Simulation summary

With PET-OMat-S (machine-learned potential), we obtain for Zn$_2$Sr [Fd$\bar{3}$m, no. 227] a formation energy per atom of -0.18 eV atom⁻¹.
With DFT (LDA), we obtain for Sc$_2$H$_2$FBr$_3$ [P3m1, no. 156] a formation energy per atom of -2.18 eV atom⁻¹.
With SevenNet-0+D3(BJ) (machine-learned potential), we obtain for C$_4$H$_{10}$F$_4$GeS$_2$ [P2$_1$/c, no. 14] a lowest optical phonon frequency at Γ (imaginary shown as negative) of 25.99 1/cm.
With LAK, we obtain for Mg2Cd3S4Te [R3m] a calculated E$_g$ (direct) of 1.039 eV.
Calculations on Ir$_{12}$Co$_2$Ni [I4/m, no. 87] (ε$_{biax}$ = +1.6% in the (001) plane, all other strains zero) with rMS-RPBEl yield an electronic density of states near the Fermi level (within about 0.4 eV) of 1.021 states/eV per atom, a spin polarization near the Fermi level of -1.54 % and a largest atomic spin magnetic moment of 1.773 μ_B.
Calculations on ordered In$_{0.25}$Al$_{0.75}$As$_{0.5}$P$_{0.5}$ [Pm, no. 6] (at the lattice parameters of GaAl$_3$As$_2$P$_2$) with DFT-PBEsol (remark: doubtful) yield a hole effective mass m$_h$* harmonically averaged over directions of 0.270 m_0.
With rVV10, we obtain for C$_{26}$H$_{26}$I$_2$N$_2$S$_3$ [P$\bar{1}$, no. 2] (remark: without LO-TO splitting) an ω$_{max}$(Γ) of 3118 1/cm.
Calculations on ordered Sc$_{0.6}$In$_{0.2}$Al$_{0.2}$N [R3m, no. 160] (at 2 GPa) with DFT-r2SCAN yield a lattice constant a of 3.153 Å, a unit-cell parameter c of 38.25 Å, a calculated density of 5.246 g/cm³, a ⟨d$_{NN}$⟩ of 2.204 Å, a smallest first-neighbour distance of scandium of 2.217 Å and a longest center-to-vertex distance in the Sc coordination polyhedron of 2.241 Å.
Calculations on ScMn2Al5 [I4/mmm] (+1.6% biaxial strain in the (001) plane, other dimensions held) with DFT-r2SCAN yield a calculated bandgap of 0.00 eV.
With GFN1-xTB (tight binding), we obtain for ZrNbS$_4$ [P2/m, no. 10] (remark: doubtful: it relaxed to a cell whose proportions differ from the given one's by over 8%) a lowest optical phonon frequency at Γ (imaginary shown as negative) of 26.23 1/cm.
Calculations on Ba$_2$Al$_2$O$_5$ [P4/mmm, no. 123] (at 20 GPa) with WC yield an average volume per atom of 11.9 A^3/atom.
Calculations on Hf3PtS8 [P-3m1] with N12-SX yield a calculated E$_g$ (direct) of 2.333 eV and a hole effective mass m$_h$* harmonically averaged over directions of 1.270 m_0.
Calculations on NiCu6 [C2/m] with SevenNet-l3i5 (machine-learned potential) yield an average volume per atom of 11.6 A^3/atom.
Calculations on La$_{12}$PdAuIn$_4$ [P$\bar{6}$2m, no. 189] with DFT-r2SCAN yield a lattice constant a of 9.093 Å, a unit-cell parameter c of 8.058 Å, a calculated density of 6.992 g/cm³ and a ⟨d$_{NN}$⟩ of 3.234 Å.
Calculations on kyanite (Al$_2$SiO$_5$) (-2.4% uniaxial strain parallel to [100]) with r²SCAN+D4 yield a hole effective mass m$_h$* harmonically averaged over directions of 2.571 m_0.
Calculations on Sr$_2$NiO$_3$I [P4/nmm, no. 129] with rMGGAC yield a calculated bandgap of 0.00 eV.